DFT results

Calculations on orthorhombic CaBi2O(PO4)2 (Pnma) with r2SCAN meta-GGA yield a r2SCAN gap without the coupling of 3.07 eV.
Calculations on CaBiF5 (C2/c) with r2SCAN meta-GGA yield a r2SCAN gap without the coupling of 4.33 eV.
With r2SCAN meta-GGA, we obtain for RaGa2Br8 (C2/m) a r2SCAN gap without the coupling of 3.59 eV.
Calculations on tetragonal FrSrSb (P4/nmm) with r2SCAN meta-GGA yield a r2SCAN gap without the coupling of 1.52 eV.
Calculations on Sr2As6O11 (P1) with r2SCAN meta-GGA yield a r2SCAN gap without the coupling of 3.47 eV.
With r2SCAN meta-GGA, we obtain for orthorhombic KBeAs (Pnma) a r2SCAN gap without the coupling of 2.08 eV.
Calculations on trigonal Cs2In4O7 (P-31m) with r2SCAN meta-GGA yield a r2SCAN gap without the coupling of 2.12 eV.
With r2SCAN meta-GGA, we obtain for hexagonal RaCa2Y6O12 (P-6) a r2SCAN gap without the coupling of 3.78 eV.
With r2SCAN meta-GGA, we obtain for tetragonal PbLa2S4 (I-42d) a r2SCAN gap without the coupling of 2.44 eV.
With r2SCAN meta-GGA, we obtain for tetragonal K10O3Br4 (I4/mmm) a r2SCAN gap without the coupling of 1.40 eV.
With r2SCAN meta-GGA, we obtain for Sr2(OH)2BrCl (P3m1) a r2SCAN gap without the coupling of 5.15 eV.
Calculations on monoclinic C13H16N2O2 (Cc) with r2SCAN meta-GGA yield a r2SCAN gap without the coupling of 3.24 eV.
With r2SCAN meta-GGA, we obtain for monoclinic C14H12O8SZn (P2/c) a r2SCAN gap without the coupling of 3.62 eV.
Calculations on triclinic C12H24N6O6S4 (P-1) with r2SCAN meta-GGA yield a r2SCAN gap without the coupling of 3.69 eV.
Calculations on Sr5V3O12F (P63/m) with r2SCAN meta-GGA yield a r2SCAN gap without the coupling of 4.42 eV.
With r2SCAN meta-GGA, we obtain for tetragonal CsAuBrCl2 (I4/mmm) a r2SCAN gap without the coupling of 0.64 eV.